Simulation summary

hexagonal tin germanide SnGe in #186, (11-20) in-plane biaxial strain of -1.2%; GFN1-xTB (tight binding) (remark: without LO-TO splitting); ω_max(Γ): 240 cm-1